Simulation summary

rev-vdW-DF2//r2SCAN+rVV10 run on TaF5/m-ZrO2(-111) (clean surface), intact molecule, surface coverage 0.75 nm^-2 (remark: not checked against measurements; counts from the monomer, though the vapour can be largely dimers) finished: adsorption energy (negative if bound) = -2.95 eV
rev-vdW-DF2//r2SCAN+rVV10 run on initially bare rutile GeO2(110), after replacing 5.6 O per nm² by S, reaction O(surface) + 1/2 S2(g) → S(surface) + 1/2 O2(g), 1.07 nm² cell (remark: not checked against measurements; a rebuilt layer, which a real surface needn't reach; sensitive to the slab's thickness) finished: mean reaction energy between zero coverage and this coverage = 1.63 eV
r2SCAN ΔSCF on r2SCAN+rVV10 geometries run on chlorinated (0001) surface of α-Al2O3 carrying 5.1 terminal (singly bonded) Cl and 5.1 bridging OH per nm², surface Al atom (bonded to 3 O, and to N of the adsorbate; 2.1 Å below the adsorbate-free surface's top heavy atom; one of 2 alike) beside the adsorbed product of the step O-H* + Hf(NEtMe)4 → O-Hf(NEtMe)3* + HNEtMe, adsorbate coverage of 0.73 per nm² (remark: its lab check passed, but had no case like this; its calibration, in a metal, may not carry over; the product may have lower forms) finished: Al 2p3/2 binding energy (referenced to the vacuum level of the adsorbate-free surface, calibrated to one measured line) = 80.62 eV
r2SCAN+rVV10 run on polar o-Hf0.5Zr0.5O2 co-doped on the cation sublattice with Ge (6.25%) and Ti (6.25%), unstressed, one Hf14Zr14Ge2Ti2O64 SQS, uniform polarization inversion, polar → tetragonal → reversed polar finished: transition-state volume per cation = 33.45 Å3, calculated energy gap (at the transition state) = 3.49 eV
r2SCAN+rVV10 + harmonic transition-state theory on rescaled r2SCAN geometries and vibrations run on Ta2C (P-3m1), chlorine interstitial migration, resting configuration: Cl substituting for C, displaced C atom pushed off its site, minimum-diffusivity direction [001] (remark: not checked against measurements; the lowest interstitial has a host atom off its site, which may take a high barrier to reach; in the undisturbed crystal it would dissolve less, bind to vacancies more strongly and perhaps move faster; one saddle of the network is mostly a move of host atoms, with an assumed prefactor; one hop wasn't confirmed by a DFT saddle, so a barrier may be higher; most of the impurity would be trapped at vacancies, so a measured diffusivity would be lower; reaching this path from the most stable site may cost more) finished: common logarithm of the diffusion constant in m² s⁻¹ at 100 °C = -57.7, common logarithm of the diffusion constant in m² s⁻¹ at 400 °C = -35.1, common logarithm of the diffusion constant in m² s⁻¹ at 800 °C = -24.6, apparent activation energy of the diffusion coefficient at 400 °C = 3.76 eV, log₁₀ of the diffusivity prefactor in m²/s at 400 °C = -7.0
r²SCAN run on m-HfO2, complex formed by a tin-on-hafnium substitution and a tantalum-on-hafnium substitution (SnHf–TaHf), spin-polarized, total moment 0 μB at charge state -1 and 1 μB at charge state -2, not the lowest-energy structure but a metastable one at charge state -1 (remark: this method missed its lab check) finished: double acceptor level (2-/1-) above E_v = 4.23 eV, double acceptor level (2-/1-) below E_c = 0.36 eV
ωB97M-V/SMD//B3LYP-D4 with no outer waters and a literature proton hydration energy run on acid dissociation [Bi(C6H5O7)(H2O)4] ⇌ [Bi(C6H4O7)(H2O)3]⁻ + H2O + H⁺ in aqueous solution, ligand, in any protonation state: citrate (remark: this method missed its lab check; the method's mean absolute error on like measurements is 4.1 log units) finished: acid ionization constant (pK_a) at 25 °C = 4.2, standard Gibbs free energy change for the reaction at 25 °C = 23.9 kJ/mol
HSE run on cubic Y2O3 (Ia-3), antimony-on-yttrium substitution (SbY), charge +1, spin 1/2, on the Y site with 6 O at a mean 2.28 Å, about C3 symmetry, nucleus: O with 1 Sb at 2.22 Å and 3 Y at 2.29 to 2.35 Å, 2.22 Å from the atom with the most spin, mean of 3 alike (remark: this charge is never the stable one) finished: ¹⁷O isotropic hyperfine coupling constant = -78.6 MHz, anisotropic ¹⁷O hyperfine coupling constant b (A∥ = a + 2b) = -17.7 MHz, ¹⁷O quadrupolar coupling constant C_Q = -3.96 MHz, asymmetry parameter of the electric-field-gradient (EFG) tensor = 0.14, Voronoi spin population of the atom = 0.120 electrons, integrated s spin density inside the atomic PAW sphere = 0.009 electrons
r²SCAN run on amorphous In-Ga-Zn-O (In:Ga:Zn = 2:1:2), Ga atom (bonded to 4 O; 3.25 Å from the defect) at an O vacancy (charge +2; the missing O was bonded to 2 In and 1 Ga; nearest metals Ga at 2.0 Å, In at 2.4 Å, In at 2.4 Å, Zn at 3.1 Å and Ga at 3.3 Å) (remark: such values missed their lab check; a learned potential made the glass) finished: ⁷¹Ga NMR quadrupolar coupling parameter C_Q = 14.5 MHz, EFG tensor asymmetry = 0.29
rev-vdW-DF2 run on interstitial fluorine just below the Al/Co-terminated (110) surface of CoAl, least tightly bound of 3 adsorbed F per cell (4.4 per nm²), incorporated at its most favorable site 2.15 to 4.3 Å into the slab, with the others kept on the surface (remark: metastable, as a structure with a displaced host atom lies over 1 eV lower) finished: maximum host-atom displacement induced by all F atoms in the cell = 0.51 Å, total strain energy of the substrate in the simulation cell, arising from all its F atoms = 2.38 eV
HSE run on rhombohedral LaAlO3, complex formed by a fluorine-on-oxygen substitution and a lanthanum monovacancy (FO–VLa), ground-state configuration in each charge state (remark: not checked against measurements) finished: acceptor level (1-/0) above E_v = 0.54 eV
DD-PBE0 on HSE06 geometries run on α-quartz SiO2 (P3_221), complex formed by a sulfur-on-oxygen substitution and sodium at an interstitial site (S_O–Na_i), charge 0, spin 1/2, about C1 symmetry, nucleus: O with 2 Si at 1.59 to 1.70 Å and 1 Na at 2.17 Å, 1.7 Å from the atom with the most spin finished: ¹⁷O isotropic hyperfine coupling constant = -27.5 MHz, anisotropic ¹⁷O hyperfine coupling constant b (A∥ = a + 2b) = -2.21 MHz, ¹⁷O quadrupolar coupling constant C_Q = -5.85 MHz, Voronoi spin population of the atom = 0.017 electrons